Calculated properties

crystal & symmetry & system & theory & remark & substitution energy [eV] \\
\hline
tetragonal SrHfO3 & I4/mcm & C substituting for O (6-fold site), 1 in 18 & r2SCAN+rVV10 & - & 9.11 \\
Hf$_2$Zr$_2$VS$_{10}$ & C2/m, No. 12 & Ti substitutional on Zr (Ti$_\text{Zr}$), 1 in 4 & r2SCAN+D3(BJ) & - & 0.95 \\
Al$_3$BP$_3$As & Pmm2, No. 25 & Se substitutional on As (Se$_\text{As}$), 1 in 4 & DFT-HSE06 & doubtful: it includes the strain energy of another functional's geometry & 0.30 \\
HfZr$_2$Se$_3$Te$_3$ & - & Sb substitutional on Te (Sb$_\text{Te}$) (site 3 of 3) in a sheet, 1 in 9 & vdW-DF3-opt2 & doubtful: it includes the strain energy of another functional's geometry & 1.30 \\
Y2Pd5Ag & I4/mmm & Cu substituting for Ag, 1 in 4 & SevenNet-0 (machine-learned potential) & - & 0.04 \\
La$_8$Ge$_5$Te & I$\bar{4}$, No. 82 & Sn substitutional on Ge (Sn$_\text{Ge}$) (site 1 of 2), 1 in 10 & optPBE-vdW & - & 0.26 \\
perovskite YGaO$_3$ & - & S substitutional on O (S$_\text{O}$) (4-fold site), 1 in 24 & BEEF-vdW & doubtful: it includes the strain energy of another functional's geometry & 4.20 \\
YTa$_3$N$_6$ & P2$_1$/m, No. 11 & As substitutional on N (As$_\text{N}$) (site 6 of 6), 1 in 24 & DFT-PBEsol & doubtful: the cell isn't fully relaxed & 4.70 \\
chalcopyrite MgSiAs$_2$ & I$\bar{4}$2d, No. 122 & Au substitutional on Si (Au$_\text{Si}$), 1 in 8 & DFT-PBEsol & - & 2.22 \\
BiAsSe & Pnma, No. 62 & Te substitutional on As (Te$_\text{As}$), 1 in 8 & DFT-HSE06 & doubtful: it includes the strain energy of another functional's geometry & 0.19 \\
HfZr$_2$Ta$_3$N$_6$ & P3m1, No. 156 & Na substitutional on Ta (Na$_\text{Ta}$) (site 1 of 3), 1 in 12 & PET-OMAD-S (machine-learned potential) & - & 2.53 \\
ordered Cd$_{0.625}$Hg$_{0.375}$Se$_{0.5}$Te$_{0.5}$ & Pm, No. 6 & Cl substitutional on Te (Cl$_\text{Te}$) (site 1 of 4), 1 in 8 & DFT-PBEsol & doubtful & -0.16 \\
ordered LaSe$_{0.5}$S$_{0.5}$ & P4/mmm, No. 123 & P substitutional on S (P$_\text{S}$), 1 in 8 & PET-MAD-S 1.6 (machine-learned potential) & - & 0.92 \\
Mg$_2$Y$_3$Au$_2$AgIn & Cm, No. 8 & Cu substitutional on Au (Cu$_\text{Au}$), 1 in 6 & DFT-r2SCAN & - & 1.57 \\
TaWReS$_6$ & - & As substitutional on S (As$_\text{S}$) (next to 1 Re and 2 W) in a sheet, 1 in 30 & r2SCAN+rVV10 & - & 2.10 \\
TiNbGaC & P-6m2 & Hf substituting for Nb, 1 in 8 & DFT-PBEsol & - & -0.19 \\